Calculated properties

| Crystal | Space group | Case | Functional | Remark | Result |
|---|---|---|---|---|---|
| monoclinic Be₂Sn₂P₃Bi | C2 | - | PET-MAD-S 1.6 (machine-learned potential) | - | B_0 66 GPa |
| hexagonal Mo₃Ta₃Ge₂Si | P6̄2m | - | HSE12s | - | theoretical band gap 0.00 eV |
| Na2SrBr4 | C2/m | - | DFT (PBEsol) | - | B_0 15 GPa |
| rhombohedral Au₂Ag₆TeSe₃ | R3 | - | mBEEF | doubtful: it includes the strain energy of another functional's geometry | E_f -0.11 eV/atom |
| scheelite-type barium tungstate | I4₁/a | - | HSE06 hybrid DFT | - | theoretical band gap 6.23 eV |
| monoclinic ZnSr₂Ge₃ | Cm | - | DFT (PBEsol) | - | mean density of states in a window of roughly ±0.2 eV centred on E_F 0.209 states/eV per atom; Voigt–Reuss–Hill shear modulus 28.17 GPa; polycrystalline Young's modulus (Hill) 70.36 GPa; intraband plasma frequency ω_p (isotropic average) 1.737 eV; product of resistivity and electron mean free path, averaged over directions 78.36 10⁻¹⁶ Ω m²; Poisson's ratio ν_H in the Hill approximation 0.249 |
| CuAu-type copper indium sulfide | - | (110) in-plane biaxial strain of -1.5% | BEEF-vdW | - | lowest optical phonon frequency at Γ (imaginary shown as negative) 63.67 cm^-1 |
| delta-lithium aluminate | - | - | GW (G₀W₀@r2SCAN) | - | theoretical direct band gap 9.590 eV |
| monoclinic Zn₂CaPBr₃ | Pm | - | r2SCAN+rVV10 | - | V/N 26.8 Å³/atom |
| tetragonal AlCu₂Ag | I4/mmm | - | MACE-MPA-0 (machine-learned potential) | - | elastic constant C44 61.37 GPa; Poisson's ratio ν_H in the Hill approximation 0.355 |
| monoclinic HgAg₂SiSe₃Te | Cm | (001) in-plane biaxial strain of -0.75% | HSE06 hybrid DFT | - | theoretical band gap 0.81 eV |
| monoclinic Ag₄KCsRb₂Te₄ | C2/m | - | HSE06 hybrid DFT | - | theoretical direct band gap 1.292 eV |
| hexagonal IrSb | P6₃/mmc | +3.6% [11̄00] uniaxial strain | vdW-DF3-opt2 | - | mean density of states in a window of roughly ±0.2 eV centred on E_F 0.519 states/eV per atom; ⟨v_F⟩ 7.018 10⁵ m/s; strain energy E_s 8.922 meV/atom; uniaxial stress σ (positive in tension) 4.383 GPa |
| BaCaSe2 | P63/mmc | - | DFT-LDA | - | theoretical direct band gap 2.383 eV |
| tetragonal Rb₂Ca₂SbBi | P4mm | - | HISS+SOC | - | theoretical direct band gap 1.599 eV |
| triclinic SnHf₂STe₄Se | P1 | - | rVV10 | - | ρ 6.595 g/cm3; average distance from each atom to its closest neighbor 2.754 Å; length of lattice vector a 6.269 Å; lattice parameter b 6.958 Å; c-axis lattice parameter 7.215 Å; average bond length from Se to its 3 closest atoms 2.774 Å |